When Au2Pb5 (space group R-3m) is calculated with DFT-r2SCAN, the elastic stiffness coefficient c33 is 53.02 GPa, the elastic stiffness coefficient c44 is 14.81 GPa, the Poisson's ratio (Voigt–Reuss–Hill average) is 0.442, the polycrystalline P-wave velocity is 2.293 km s⁻¹, the transverse wave speed cT in a polycrystalline solid is 0.740 km s⁻¹ and the elastic-constant Debye temperature TD is 81.42 K.
We ran DFT-HSE06 on PdCu15 (space group P-6m2) and found that its calculated band gap is 0.00 eV.